Crystal; Case; Method; Remark; Result
Fe in place of Al at the 180° domain wall on (21-30) in wurtzite AlN; an IDB* with a kink every 2½ cells, whose step moves those kinks, charge 0, one defect per 82 Å² of wall; LDA on r2SCAN+rVV10 geometries; not checked against measurements; "domain-wall step barrier through the defect, easier direction 0.882 eV; Eb (wall step through the defect, harder direction) 0.885 eV; Ea for domain-wall motion past the defect (overall, easy direction) 1.043 eV; overall activation energy for the domain wall to cross the defect, harder direction 1.069 eV; energy barrier for moving the defect-free domain wall over the same wall area 0.977 eV"
Sr substituting for Hf paired with an O vacancy at the 180° domain wall on (010) in polar orthorhombic (Pca2₁) HfO2; tetragonal order retained and polar layers in registry across the DW, defect charge 0, sites (0, 0, 0) and (0.25, -0.25, 0.25) of the nonpolar reference cell, O site coordination 3, 1 pair/53 Å² of DW, DW propagation by intra-tetrahedral O displacement; LDA on r2SCAN+rVV10 geometries; "not checked against measurements; the defect partly reverses its neighbours; the defect changes its form as the wall passes; a layer can be half reversed, so the wall's places are only nominal; an upper bound"; "domain-wall step barrier through the defect, easier direction 0.060 eV; Eb (wall step through the defect, harder direction) 1.762 eV; Ea for domain-wall motion past the defect (overall, easy direction) 0.813 eV; overall activation energy for the domain wall to cross the defect, harder direction 1.861 eV"